Task: estimate the DFT-r2SCAN result for YCo3B2 [P6/mmm].
Answer: modulus of rigidity 139 GPa and E 341 GPa

Q: What does DFT-r2SCAN give for K3NaGe2Si2 [Pnma]?
A: The volumetric mass density is 2.25 g/cm^3 and the cohesive energy (E_coh) is 2.78 eV/atom.

Task: estimate the DFT-r2SCAN result for SrCdAlF7 [Cmce].
Answer: average volume per atom 12.5 Å³/atom

Q: What does DFT-r2SCAN give for Cu4MgO3 [P21/m]?
A: The E_form is -1.07 eV/atom.

Task: estimate the DFT-r2SCAN result for Nb5Mn4Pd [C2].
Answer: highest magnetic moment on any atom 3.29 μB, magnetic polarization J 0.00 T, absolute spin polarisation at the Fermi level 0.00 % and E(lowest non-FM order) − E(FM) -75 meV per magnetic atom

Task: estimate the r²SCAN+U result for Sr2V2O5 [Ama2] (remark: not an altermagnet, but too close in energy to one to be ranked).
Answer: current spin polarization P (maximized over direction) 0.00 %, maximum altermagnetic spin splitting 0.00 eV and mean altermagnetic spin-splitting energy ⟨ΔE⟩ 0.000 eV

Q: What does DFT-r2SCAN give for Ni2Cu [Immm]?
A: The E_form is 0.06 eV/atom.

Task: estimate the r²SCAN+rVV10 result for SnIrTeSe6 [P2/m].
Answer: average volume per atom 24.4 Å³/atom

Task: estimate the DFT-r2SCAN result for Mo4C [P2/m].
Answer: volumetric mass density 9.46 g/cm^3, decomposition energy (negative if stable) 217 meV per atom, cohesive energy (E_coh) 5.89 eV/atom and density of states at the Fermi level 0.70 per eV per atom

Q: What does r²SCAN+U give for BaV2O5(OH) [Pm]?
A: The theoretical E_g is 1.11 eV.

Task: estimate the DFT-r2SCAN result for MoReAlSi3 [P42/mnm].
Answer: magnetic moment 0.00 μ_B/atom

Task: estimate the r²SCAN+DMFT at 600 K with a fixed double counting result for Ba2CoN [I4/mcm] (double counting: fixed, bands: r2scan, kelvin: 600).
Answer: proportion of states on the magnetic ions at the poorer edge of the DMFT band gap, defined as 0 if the gap is absent or set by a broad band 0.00 %